DFT results

| crystal | space group | method | result |
|---|---|---|---|
| C4H8ClLiO2 | P212121 | r2SCAN+rVV10 | quadrupole coupling size (Cl) 4.45 MHz; highest NQR line (Cl) 2.45 MHz |
| hexagonal NbAs | P-6m2, no. 187 | r²SCAN | quadrupole coupling size (As) 12.6 MHz; highest NQR line (As) 6.28 MHz |
| boehmite (AlO(OH)) | Cmc2_1, no. 36 | r2SCAN+rVV10 | quadrupole coupling size (H) 0.204 MHz; highest NQR line (H) 0.154 MHz |
| tetragonal Rb3Ca2I2Cl5 | I4/mmm, no. 139 | r2SCAN+rVV10 | quadrupole coupling size (I) 87.4 MHz; highest NQR line (I) 26.2 MHz |
| monoclinic Na2BaCeCl8 | P2/m, no. 10 | r2SCAN+rVV10 | quadrupole coupling size (Ba) 41.5 MHz; highest NQR line (Ba) 23.9 MHz |
| rhombohedral CaNiCuSi | R3m, no. 160 | r²SCAN | quadrupole coupling size (Ni) 16.0 MHz; highest NQR line (Ni) 8.02 MHz; field gradient Vzz (Cu) 7.75 ×10²¹ V/m²; field gradient's asymmetry (Cu) 0.00; quadrupole coupling size (Cu) 41.2 MHz; highest NQR line (Cu) 20.6 MHz |
| trigonal RbHgGaF6 | P312, no. 149 | r²SCAN | quadrupole coupling size (Ga) 1.81 MHz; highest NQR line (Ga) 0.906 MHz; field gradient Vzz (F) -7.62 ×10²¹ V/m²; field gradient's asymmetry (F) 0.95 |
| monoclinic CsHIF | Cm, no. 8 | r2SCAN+rVV10 | quadrupole coupling size (H) 0.219 MHz; highest NQR line (H) 0.166 MHz; field gradient Vzz (I) 12.9 ×10²¹ V/m²; field gradient's asymmetry (I) 0.16; quadrupole coupling size (I) 215 MHz; highest NQR line (I) 64.1 MHz |
| tetragonal RaAg2GeS4 | I-42m, no. 121 | r²SCAN | quadrupole coupling size (Ge) 2.78 MHz; highest NQR line (Ge) 0.463 MHz; field gradient Vzz (S) 12.7 ×10²¹ V/m²; field gradient's asymmetry (S) 0.75; quadrupole coupling size (S) 21.3 MHz; highest NQR line (S) 11.6 MHz |
| monoclinic Ag3RuI2Cl6 | C2/m, no. 12 | r2SCAN+rVV10 | quadrupole coupling size (I) 540 MHz; highest NQR line (I) 147 MHz |
| RbNaWS4 | P21/m | r2SCAN+rVV10 | quadrupole coupling size (Na) 1.24 MHz; highest NQR line (Na) 0.636 MHz; field gradient Vzz (W) 4.84 ×10²¹ V/m²; field gradient's asymmetry (W) 0.51 |
| trigonal CrPaAsO6 | P-31c, no. 163 | r2SCAN+U | quadrupole coupling size (As) 2.93 MHz; highest NQR line (As) 1.46 MHz; field gradient Vzz (O) 10.2 ×10²¹ V/m²; field gradient's asymmetry (O) 0.56; quadrupole coupling size (O) 6.32 MHz; highest NQR line (O) 1.80 MHz |
| tetragonal HfTiRh | I4mm, no. 107 | r²SCAN | quadrupole coupling size (Ti) 7.24 MHz; highest NQR line (Ti) 1.55 MHz; field gradient Vzz (Rh) -1.32 ×10²¹ V/m²; field gradient's asymmetry (Rh) 0.00 |
| C10H6Br2Cl2CuF2N2 | P21/c | r2SCAN+rVV10 | quadrupole coupling size (N) 2.74 MHz; highest NQR line (N) 2.18 MHz; field gradient Vzz (Br) 77.1 ×10²¹ V/m²; field gradient's asymmetry (Br) 0.08; quadrupole coupling size (Br) 576 MHz; highest NQR line (Br) 288 MHz |
| Eu(OH)3 | P63/m | r²SCAN | quadrupole coupling size (H) 0.314 MHz; highest NQR line (H) 0.236 MHz |
| K3BAs2 | C2/c | r2SCAN+rVV10 | quadrupole coupling size (As) 20.9 MHz; highest NQR line (As) 10.5 MHz |
| monoclinic KNaCdO2 | C2/c, no. 15 | r²SCAN | quadrupole coupling size (Na) 4.38 MHz; highest NQR line (Na) 2.23 MHz; field gradient Vzz (Cd) -9.06 ×10²¹ V/m²; field gradient's asymmetry (Cd) 0.79; field gradient Vzz (O) -4.18 ×10²¹ V/m²; field gradient's asymmetry (O) 0.09 |
| monoclinic La2B2C3 | C2/m, no. 12 | r²SCAN | quadrupole coupling size (B) 3.06 MHz; highest NQR line (B) 1.53 MHz |
| tetragonal ScV2O4 | I4_1/amd, no. 141 | r2SCAN+U | quadrupole coupling size (V) 5.72 MHz; highest NQR line (V) 1.22 MHz; field gradient Vzz (O) -0.87 ×10²¹ V/m²; field gradient's asymmetry (O) 0.47; quadrupole coupling size (O) 0.541 MHz; highest NQR line (O) 0.156 MHz |
| tetragonal Sr2Ga | I4/mmm, no. 139 | r2SCAN+rVV10 | quadrupole coupling size (Ga) 8.32 MHz; highest NQR line (Ga) 4.16 MHz |
| orthorhombic YScNi2Zn | Imm2, no. 44 | r²SCAN | quadrupole coupling size (Zn) 23.6 MHz; highest NQR line (Zn) 6.70 MHz |
| triclinic RbSO4F | P-1, no. 2 | r²SCAN | quadrupole coupling size (S) 13.1 MHz; highest NQR line (S) 6.53 MHz; field gradient Vzz (F) 47.7 ×10²¹ V/m²; field gradient's asymmetry (F) 0.03 |
| tetragonal V2NiRh | I4/mmm, no. 139 | r²SCAN | quadrupole coupling size (Ni) 3.26 MHz; highest NQR line (Ni) 1.63 MHz; field gradient Vzz (Rh) 1.44 ×10²¹ V/m²; field gradient's asymmetry (Rh) 0.00 |
| PdPtSb | Pnma | r²SCAN | quadrupole coupling size (Sb) 229 MHz; highest NQR line (Sb) 68.3 MHz |
| monoclinic CuMnInTe3 | Cm, no. 8 | r2SCAN+rVV10 | quadrupole coupling size (Mn) 7.05 MHz; highest NQR line (Mn) 1.88 MHz; field gradient Vzz (In) -4.48 ×10²¹ V/m²; field gradient's asymmetry (In) 0.79; quadrupole coupling size (In) 83.5 MHz; highest NQR line (In) 13.2 MHz |
| tetragonal Mn2PtGa | P4/mmm, no. 123 | r²SCAN | quadrupole coupling size (Ga) 12.2 MHz; highest NQR line (Ga) 6.10 MHz |
| orthorhombic CsHgAlF6 | Imma, no. 74 | r²SCAN | quadrupole coupling size (Al) 6.45 MHz; highest NQR line (Al) 1.94 MHz |
| monoclinic C7H6FNO | P2_1/c, no. 14 | r2SCAN+rVV10 | quadrupole coupling size (N) 2.86 MHz; highest NQR line (N) 2.41 MHz; field gradient Vzz (F) 27.2 ×10²¹ V/m²; field gradient's asymmetry (F) 0.20 |
| Ca6Al2N | I4/mmm | r²SCAN | quadrupole coupling size (N) 0.071 MHz; highest NQR line (N) 0.053 MHz |
| orthorhombic MgHf6Zr | Amm2, no. 38 | r²SCAN | quadrupole coupling size (Zr) 23.3 MHz; highest NQR line (Zr) 6.86 MHz |
| tetragonal Pd2ZnBi | P4/mmm, no. 123 | r²SCAN | quadrupole coupling size (Zn) 7.09 MHz; highest NQR line (Zn) 2.13 MHz; field gradient Vzz (Bi) -1.28 ×10²¹ V/m²; field gradient's asymmetry (Bi) 0.00; quadrupole coupling size (Bi) 13.0 MHz; highest NQR line (Bi) 2.17 MHz |
| monoclinic CrOSe | C2/m, no. 12 | r²SCAN | quadrupole coupling size (O) 1.13 MHz; highest NQR line (O) 0.298 MHz; field gradient Vzz (Se) 47.0 ×10²¹ V/m²; field gradient's asymmetry (Se) 0.15 |